{"compound": "Li2NiRu3Si2", "space_group": "P-4m2", "system": "wavelength: 633, thickness: 10", "method": "DFT (r2SCAN)", "minimum plasma energy over polarizations [eV]": 5.40, "reflectance at 633 nm [%]": 66, "−ε′/ε″ (633 nm)": 0.94, "lightness in CIE L*a*b* colour space": 79, "color coordinate a*": 5, "CIE b*": 13}